| crystal | symmetry | case | functional | average Mössbauer isomer shift (IS) referenced to CaSnO3 or SnO2 [mm/s] |
|---|---|---|---|---|
| tetratin triphosphide | R-3m, #166 | recoil-free γ-ray resonance absorption by tin-119 | r2SCAN | 2.74 |
| IrRhSn2Ta2 | Pm, #6 | recoil-free γ-ray resonance absorption by tin-119 | r2SCAN | 1.35 |
| Ir4La2MgSn3 | P-4m2, #115 | recoil-free γ-ray resonance absorption by tin-119 | r2SCAN | 1.51 |
| Ba2CaSn2 | C2/m, #12 | recoil-free γ-ray resonance absorption by tin-119 | r2SCAN | 1.92 |
| Sb4Sn5Te | Immm, #71 | recoil-free γ-ray resonance absorption by tin-119 | r²SCAN+rVV10 | 2.65 |
| La3GaSn2 | Pnma | 119Sn Mössbauer spectrum | r2SCAN | 1.90 |
| F3Sn | P42/mcm, #132 | recoil-free γ-ray resonance absorption by tin-119 | r2SCAN | 2.20 |
| La5N2Sn2 | P4/mmm, #123 | recoil-free γ-ray resonance absorption by tin-119 | r²SCAN+rVV10 | 1.83 |
| Br6CsNaSn2 | R3, #146 | recoil-free γ-ray resonance absorption by tin-119 | r²SCAN+rVV10 | 3.94 |
| Sr2Zn4Sn3Ge | P-4m2 | 119Sn Mössbauer spectrum | r2SCAN | 1.90 |
| Rh2IrSn4 | C2/m | 119Sn Mössbauer spectrum | r2SCAN | 1.92 |
| Sr2Cu3ZnSn4 | P-4m2 | 119Sn Mössbauer spectrum | r2SCAN | 1.94 |
| BaMgSnS4 | Fdd2 | 119Sn Mössbauer spectrum | r²SCAN+rVV10 | 1.28 |